Computed values

Calculations on the sodium gallium protactinium chloride NaGaPaCl6 [P-31c, trigonal] with r2SCAN+rVV10 shifted to the HSE06 gap yield a n_o(589 nm) of 1.78 and an index of refraction along c at a wavelength of 589 nm of 1.77. With r2SCAN, we obtain for the lanthanum gallium germanide La10Ga3Ge3 [P-62m, hexagonal] a La 5d contribution to N(E_F) in states per eV per La atom of 0.57, a La 4f contribution to N(E_F) in states per eV per La atom of 0.069, a Ga 4s contribution to N(E_F) in states per eV per Ga atom of 0.015, a Ga 4p contribution to N(E_F) in states per eV per Ga atom of 0.53, a Ge 4s contribution to N(E_F) in states per eV per Ge atom of 0.011 and a Ge 4p contribution to N(E_F) in states per eV per Ge atom of 0.25.